Calculated properties

When an O vacancy with one H 6.0 Å away (charge 0; as H on metal; the missing O was bonded to 1 In and 2 Ga; the metals nearest to the vacant site are In at 2.0 Å, Zn at 2.2 Å, Ga at 2.5 Å, Ga at 3.0 Å and In at 3.1 Å) in a-In–Ga–Zn–O with cation ratio In:Ga:Zn = 2:3:1 is calculated with HSE06 on r2SCAN geometries (remark: not checked against measurements; a learned potential made the glass; this form is never the stable one in HSE06), the overall ESR hyperfine broadening from In, Ga and H nuclei (standard deviation σ) is 471.1 mT, the rms width of the whole ESR spectrum from In, Ga and H hyperfine coupling with the dominant nucleus omitted is 23.2 mT and the participation ratio P of the spin distribution (~170-atom cell, whole cell = 1) is 0.033. When the reaction CCHCHCHC* → CHCHC* + CHC* on Al-terminated D023-ZrAl3(110) is calculated with harmonic transition-state theory on rev-vdW-DF2 (remark: this method missed its lab check on barriers), the base-10 logarithm of the forward reaction rate constant in s⁻¹ at 200 °C is 1.2, the base-10 logarithm of the forward reaction rate constant in s⁻¹ at 300 °C is 3.2, the base-10 logarithm of the forward reaction rate constant in s⁻¹ at 400 °C is 4.6 and the log10 of the reverse rate coefficient in s⁻¹ per surface site at 300 °C, for unit coverages of the reacting species is 5.3. When N on Si's site near the interface of pseudomorphic Si0.75Ge0.25 on Si(001) (7.9 Å from interface 1 on the Si<sub>0.75</sub>Ge<sub>0.25</sub> side) is calculated with DFT (r2SCAN) (remark: one site in one model; shallow levels aren't counted), the stable charge state at the VBM of Si<sub>0.75</sub>Ge<sub>0.25</sub> is 0.00 e and the stable charge state for the Fermi level at the Si<sub>0.75</sub>Ge<sub>0.25</sub> conduction band minimum is -1 e. When a Zn atom (bonded to 4 O; to 5 O without the defect; 3.47 Å from the defect) at an O vacancy holding one H (charge -1; as H on metal; the missing O was bonded to 1 In and 2 Ga; nearest metals Ga at 1.8 Å, In at 2.4 Å, Ga at 2.8 Å, In at 3.4 Å and Ga at 3.5 Å) in a-In–Ga–Zn–O with cation ratio In:Ga:Zn = 3:2:1 is calculated with LAK on r2SCAN geometries (remark: such values missed their lab check; a learned potential made the glass; it may ionize in a larger cell; metals trap two of the electrons, and in HSE06 such forms are almost never as stable as charge +1), the C_Q(⁶⁷Zn) is -27.0 MHz. We ran LAK on r2SCAN geometries on a Zn atom (bonded to 4 O; 2.84 Å from the defect) at an O vacancy (charge +2; the missing O was bonded to 1 Ga and 3 Zn; nearest metals Zn at 2.0 Å, Zn at 2.5 Å, Zn at 2.8 Å, Zn at 2.8 Å and Ga at 3.0 Å) in a-In–Ga–Zn–O with cation ratio In:Ga:Zn = 1:3:6 (remark: such values missed their lab check; a learned potential made the glass; includes a lasting rearrangement of the glass) and found that its C_Q(⁶⁷Zn) is -13.4 MHz. When Cd-doped GaAlAs<sub>2</sub> (P-4m2, 6.25% of Al sites substituted, 6.8×10²⁰ cm⁻³) (ordered alloy, neutral dopants in a periodic supercell, undoped r2SCAN lattice parameters) is calculated with DFT (r2SCAN) (remark: the same calculation in HSE06 missed its lab check), the spin-orbit correction to the optical mass of the rigid-band host at equal hole concentration is 23 %. When the Mg<sub>Al</sub>–C<sub>Al</sub> center in α-Al<sub>2</sub>O<sub>3</sub> (space group R-3c) (charge +1, spin 1/2, about C1 symmetry, nucleus: O with 4 Al at 1.84 to 1.98 Å, 2.61 Å from the atom with the most spin) is calculated with hybrid DFT (HSE06), the principal component of A(¹⁷O) with the smallest absolute value is 1.79 MHz, the ¹⁷O principal hyperfine coupling constant (middle by magnitude) is 1.83 MHz, the ¹⁷O HFC principal value A<sub>ii</sub> (greatest in magnitude) is -10.3 MHz and the core-polarization contribution to the ¹⁷O isotropic hyperfine coupling constant is 2.98 MHz. When the reaction Ni(acac)2(g) + 21/5 chd(g) → Ni(s) + 21/5 C6H6(g) + 3 C2H4(g) + 4 CO(g) + 26/5 H2(g) (acac: acetylacetonate, chd: 1,3-cyclohexadiene) is calculated with ωB97M-V with measured sublimation enthalpies (remark: this method missed its lab check), the ΔH(298 K) of reaction is 3.72 eV. When Au on Si's site in 4H-SiC (space group P63mc) (4H polytype, charge +1, spin 1, on the hexagonal site of Si, about Cs symmetry, nucleus: Au with 4 C at 2.09 to 2.14 Å, part of the defect, 2.14 Å from the atom with the most spin) is calculated with hybrid DFT (HSE06) (remark: transition-metal guests' couplings missed their lab check; the ground state is unsure; the orbital term is left out, and may be large), the isotropic part of the ¹⁹⁷Au hyperfine tensor is -78.6 MHz and the ¹⁹⁷Au hyperfine anisotropy parameter (A<sub>∥</sub> − a<sub>iso</sub>)/2 is -10.3 MHz. We ran DFT (r2SCAN) on Be (space group P6<sub>3</sub>/mmc) (pure shear stress on the (0001) plane in the [1-100] direction) and found that its stored elastic energy under 1.4% shear deformation is 0.8 meV per atom, its stored elastic energy under 3.5% shear deformation is 5.3 meV per atom, its stored elastic energy under 7% shear deformation is 20.6 meV per atom, its stored elastic energy under 10.5% shear deformation is 44.7 meV per atom, its stored elastic energy under 12.2% shear deformation is 59.2 meV per atom and its stored elastic energy under 14% shear deformation is 74.5 meV per atom. When the band of the bend of SiH bonded to two Si (mixed with the bend of H bonded to two Si; the lower in wavenumber of 2 such; one mode per cell) at the reacting site after the step H* + H* → H2(g) (with both atoms from the first of two neighbouring top atoms that aren't dimerised (SiH-H and SiH-H); each site atom also has an outer H) on H-covered Si(001)-2×1 (2.4 nm² cell) is calculated with r2SCAN+rVV10 (remark: not checked against measurements; the product may have lower forms), the absolute IR intensity A per cell (E-field perpendicular to the surface) is 0.1 km/mol. When the reaction Mg(Me2amd)2* → Mg vacancy + Mg(Me2amd)2(g) (Me2amd = N,N'-dimethylacetamidinate) at a top Mg atom (originally bonded to 5 F) on MgF<sub>2</sub>(110) (periodic surface cell, 1.58 nm² in area) is calculated with r2SCAN+rVV10 (remark: not checked against measurements; a state may be metastable; crowded by its periodic images), the E<sub>des</sub> of the etch product is 4.14 eV. When gaseous In(OAc)3 (name: tris(acetato)indium) is calculated with binary-encounter-Bethe (BEB) theory on G0W0 levels//ωB97X-D3(BJ) (remark: this method missed its lab check), the total electron ionization (EI) cross-section maximum is 27.1 Å². We ran optB88-vdW//rev-vdW-DF2 on the reaction Al(N(CH3)2)3I* → Al(N(CH3)2)2I* + N(CH3)2* on Al/Cu-terminated η2-CuAl(001) (axes b < c < a) (remark: this method puts whole depositions too far uphill) and found that its surface reaction energy ΔE, each adsorbate in its own cell is -0.38 eV. When the Zr<sub>Hf</sub>–C<sub>O</sub> center in baddeleyite-type HfO<sub>2</sub> (charge +1, spin 1/2, on the O site with 3 Hf at a mean 2.08 Å, about C1 symmetry, nucleus: Hf with 6 O at 2.07 to 2.25 Å and 1 C at 2.21 Å, 2.21 Å from the atom with the most spin) is calculated with r2SCAN on HSE06 geometries, the Voronoi spin population of the atom is 0.014 electrons. We ran LAK on r2SCAN geometries on an O atom (bonded to 1 Ga and 2 Zn; to 1 Ga and 3 Zn without the defect; 3.19 Å from the defect) at interstitial H (charge -1; as a hydroxyl; nearest metals Ga at 2.4 Å, Zn at 2.5 Å, Zn at 3.1 Å, Ga at 3.1 Å and Zn at 3.2 Å) in amorphous ternary oxide containing gallium and zinc in a mole ratio of 2 to 1 (remark: such values missed their lab check; a learned potential made the glass; it may ionize in a larger cell; metals trap two of the electrons) and found that its NQCC C_Q for ¹⁷O is 4.63 MHz.